L12 Rh₃V
functional: DFT (r2SCAN)
elastic shear modulus: 170 GPa
tensile modulus: 425 GPa

Sc3VO6 (R-3), temperature: 300
functional: Boltzmann equation in PET-OMat, on a structure that the potential relaxed and DFT didn't
remark: without scattering by spins
MLIP-based phonon thermal conductivity in the b direction at 300 K from Boltzmann transport theory: 10.61 W m⁻¹ K⁻¹
c-axis κ_lat at 300 K from Boltzmann transport with a machine-learned force field: 10.18 W m⁻¹ K⁻¹

Lu₃Al₅O₁₂ garnet, gap: G0W0, wavelength: 193, thickness: 500
functional: r²SCAN with independent particles and G0W0's gap, at long wavelengths
long-wavelength refractive index (IPA): 1.759
zero-frequency birefringence at the independent-particle level: 0.000
measured: refractive index 1.84 (garnet, single crystal, at 633 nm)

double perovskite IrLa₂O₆Zn, (0 1 1) slab
functional: DFT (r2SCAN)
surface energy: 1.3 J m-2

monoclinic O₈Sr₂Ti₃ (C2/m)
functional: HSE06, with a core hole and no reference
average O 1s binding energy (HSE06, core hole): 526.18 eV

normal spinel manganese gallate
functional: r²SCAN+U
heat of formation: -2.2 eV atom⁻¹

rhombohedral Ca₃IrO₆ (R3̄)
functional: DFT (r2SCAN)
bulk modulus K: 115 GPa

tetragonal AlGe₂Sb (I4̄2d)
functional: r²SCAN+rVV10
κ_L along a at 300 K (BTE, r2SCAN): 20.11 W m⁻¹ K⁻¹
lattice thermal conductivity along the b axis at 300 K (BTE, r2SCAN): 20.11 W m⁻¹ K⁻¹
κ_L along c at 300 K (r2SCAN-BTE): 16.75 W m⁻¹ K⁻¹
mean free path above which phonons carry half of the heat at 300 K (Boltzmann transport, r²SCAN): 202.3 nm
average lattice thermal conductivity κ_L at 300 K without isotope scattering (Boltzmann transport equation, r2SCAN): 20.22 W m⁻¹ K⁻¹
four-phonon scattering fraction for heat-carrying modes at 300 K from the Boltzmann transport equation with r2SCAN: 11.3 %